DFT results

initially bare TiN(100) with 8.4 O_N substitutions per nm², recoil ejection of TiO3 from the surface, outward-normal kick to the whole TiO₃ group incl. shared ligands, 2 Ti-N and 12 O-Ti bonds to the surface, Ti 0.36 Å below the highest atom, 0.71 nm² cell, 0 K; DFT (r2SCAN); mean titanium-nitrogen bond length to the surface before the kick: 2.01 Å; mean oxygen-titanium bond length to the surface before the kick: 2.18 Å; mean Ti-O bond length within the group before the kick: 2.16 Å; sum of Bader charges over the group's atoms prior to recoil: -2.67 e; Bader partial charge on the recoil titanium atom before it is kicked: 1.64 e; pre-recoil average Bader net charge of the nitrogen atoms bonded to it: -1.81 e